{"formula": "trigonal Sn5SSe5Te4", "sg": "#156", "xc": "r2SCAN+rVV10", "remark": "doubtful: it includes the strain energy of another functional's geometry", "formation energy [eV/atom]": -0.29}